Computed values

Crystal & Case & Theory & Remark & Core-level Ir 4f7/2 binding energy (from the Fermi level, calibrated to one measured line) [eV] & Core-level Ir 4f7/2 binding-energy shift (relative to the substrate's own line) [eV] & Initial-state part of the Ir 4f7/2 shift (relative to the substrate's own line) [eV] & Final-state (screening) part of the Ir 4f7/2 shift (relative to the substrate's own line) [eV] \\
\hline
bare Ir(111) & surface Ir atom (bonded to 9 Ir, and to C of the adsorbate; 0.2 Å above the adsorbate-free surface's top heavy atom; one of 2 alike) beside intact adsorbed benzotriazole, coverage 0.98 per nm² & r²SCAN ΔSCF on r²SCAN+rVV10 geometries & its lab check passed, but had no case like this & 60.41 & -0.40 & -0.50 & 0.10 \\